Computed values

hexagonal SrCuSb (P6_3/mmc, hexagonal), electron trapped by its own lattice distortion by r2SCAN+rVV10 (remark: no self-trapped carrier was found) → trapping energy 0.00 eV
(011) orthorhombic SrHg2 surface (Imma, orthorhombic), Hg-terminated, with Sr beneath by r2SCAN → surface energy γ 0.52 J m⁻²